Simulation summary

* BiMgPbH (No. 129): DFT (PBEsol) formation energy per atom 0.07 eV/atom
* SnAl$_5$ (No. 65): r2SCAN+D3(BJ) formation energy per atom 0.15 eV/atom
* VS (No. 187): DFT (PBEsol) formation energy per atom -1.05 eV/atom; vs lab value: VS (phase not stated): formation enthalpy -188 kJ/mol (298 K)
* Ti$_2$SeO (No. 189): MACE-MPA-0 (machine-learned potential) formation energy per atom -1.34 eV/atom
* Ca2HfZrAs4 (P2/m): LAK (remark: doubtful: it includes the strain energy of another functional's geometry) formation energy per atom -1.23 eV/atom
* Au$_2$Nb$_3$Ti$_3$ (No. 155): WC (remark: doubtful: it includes the strain energy of another functional's geometry) formation energy per atom -0.30 eV/atom
* CaGeP2 (I-42d): DFT (PBEsol) formation energy per atom -0.54 eV/atom
* KNa3S4O10 (Pm): MACE-MPA-0 (machine-learned potential) (remark: doubtful: it relaxed to a cell whose proportions differ from the given one's by over 8%) formation energy per atom -1.65 eV/atom
* Pt$_3$NiAs$_8$ (No. 148): DFT (r2SCAN) formation energy per atom -0.51 eV/atom
* GaAl$_3$Ag$_4$Zr$_4$ (No. 44): r2SCAN+SOC (remark: doubtful: it includes the strain energy of another functional's geometry) formation energy per atom -0.34 eV/atom
* Cd$_2$KCsCl$_4$Br$_2$ (No. 139): PET-OMat-S (machine-learned potential) formation energy per atom -1.52 eV/atom
* KNaTiF6 (P312): DFT (PBEsol) formation energy per atom -3.25 eV/atom